First-principles data

At the DFT-r2SCAN level, Hf2NbTi2C5 [Imm2, No. 44] shows a volume per atom of 11 Å³/atom.
According to WC, the (010) surface of SnGeO4 [Cmmm] (16.4 Å film) has a computed band gap of 0.9 eV.
According to revPBE, the LaLuO3(11-20) surface [P3m1, No. 156] (film 5.6 angstroms in thickness) (remark: doubtful: it includes the strain energy of another functional's geometry) has a surface formation energy of 1.1 J/m2.
At the PET-OMat-S (machine-learned potential) level, a neutral tellurium monovacancy (V_Te) in antifluorite Rb2Te [Fm-3m, No. 225] (in the tellurium-rich limit, using a cell of 24 atoms) shows a formation enthalpy of 3.7 eV.